Task: estimate the r2SCAN+rVV10 result for K2BaBiH (P4/mmm, #123).
Answer: E_form -0.68 eV atom⁻¹

Q: What does r2SCAN meta-GGA give for HfTaMo6 (Amm2, #38)?
A: The reflectivity at 450 nm is 58 %, the reflectivity at 550 nm is 60 %, the reflectivity at 633 nm is 59 % and the reflectivity at 650 nm is 60 %.

Task: estimate the r2SCAN meta-GGA result for Y5Rh4Pt (P4/mmm, #123).
Answer: Y 4d partial density of states at the Fermi level per eV per Y atom 0.35, Rh 4d partial density of states at the Fermi level per eV per Rh atom 0.42 and Pt 5d partial density of states at the Fermi level per eV per Pt atom 0.27

Q: What does r2SCAN+U give for MgPaPuO6 (P-31c, #163)?
A: The minimum Mg–O interatomic distance is 2.11 angstrom, the minimum Pu–O interatomic distance is 2.14 angstrom and the minimum Pa–O interatomic distance is 2.20 angstrom.